DFT results

Task: estimate the r2SCAN meta-GGA result for InZnHf$_{2}$ (P4/mmm).
Answer: basal-plane ρ$_{e}$-ph at 300 K 32.20 μΩ cm, c-axis ρ$_{e}$-ph at 300 K 103.6 μΩ cm, electron-phonon coupling parameter 0.671 and average distance an electron travels between collisions at 300 K 3.869 nm

Task: estimate the DFT (PBEsol) result for Mg2Sc6BO (Fm-3m).
Answer: min. optical phonon freq. at Γ (imag. as negative) 67.71 1/cm

Task: estimate the r2SCAN meta-GGA result for Zr$_{3}$NbC$_{2}$N$_{2}$ (Cmmm).
Answer: ρ$_{calc}$ 7.184 g/cm³, mean nearest-neighbour (NN) spacing 2.282 Å, unit-cell parameter a 6.482 Å, length of lattice vector b 9.219 Å, lattice parameter c 3.238 Å and average nearest-neighbor distance at the 6-coordinate Nb site 2.269 Å

Q: What does HSE06 hybrid DFT give for NiHg (Pm$\bar{3}$m) (under biaxial strain of -0.75% in the (001) plane)?
A: The min. optical phonon freq. at Γ (imag. as negative) is 176.2 1/cm.

Task: estimate the rev-vdW-DF2 result for YBaSe$_{2}$F (P4/mmm).
Answer: effective mass of electrons 0.31 m_e

Q: What does SevenNet-0 (machine-learned potential) give for Ag$_{2}$BaSiTeS$_{2}$Se (Cm)?
A: The volume is 26.9 Å³ per atom.

Task: estimate the HSE06 hybrid DFT result for GaSrBa (F$\bar{4}$3m) (remark: without LO-TO splitting).
Answer: highest Γ-point phonon frequency 101 1/cm

Q: What does r2SCAN meta-GGA give for CSi2 (P2/m)?
A: The calculated electronic band gap is 0.00 eV.

Task: estimate the DFT (PBEsol) result for CuAgSr$_{2}$S$_{4}$ (C2/m).
Answer: volume 23.1 Å³ per atom

Task: estimate the v2-sregTM result for Pd$_{5}$Co (Cmmm).
Answer: N(E) within ~0.2 eV of E$_{F}$ 1.218 states/eV per atom, spin polarization P close to the Fermi level -51.82 % and maximum local spin moment 2.214 μ_B

Q: What does rVV10 give for As$_{4}$Se$_{3}$ (R$\bar{3}$m) (at a pressure of 1.5 GPa)?
A: The volume is 23.2 Å³ per atom.

Task: estimate the r2SCAN+SOC result for Sn$_{5}$In$_{3}$Ag$_{2}$Au$_{2}$ (Fmm2).
Answer: volume 24.6 Å³ per atom

Task: estimate the PET-OMAD-S (machine-learned potential) result for BaScAgS2Se (Cmcm).
Answer: bulk modulus K 53 GPa

Task: estimate the PET-OMat-S (machine-learned potential) result for Al$_{6}$GaP$_{4}$As$_{3}$ (R3m) ((11$\bar{2}$0) biaxial strain, ε$_{∥}$ = +2%, ε$_{⊥}$ = 0).
Answer: strain energy per atom 9.399 meV/atom and mean in-plane normal stress in the tension-positive convention 3.320 GPa

Q: What does DFT-LDA give for MgMnSn (P4/nmm)?
A: The N(E) within ~0.2 eV of E$_{F}$ is 0.839 states/eV per atom, the spin polarization P close to the Fermi level is -26.47 % and the maximum local spin moment is 3.114 μ_B.

Q: What does DFT (PBEsol) give for Ga5N3As2 (R3m) (+1% biaxial strain in the (10-10) plane)?
A: The calculated electronic band gap is 0.00 eV.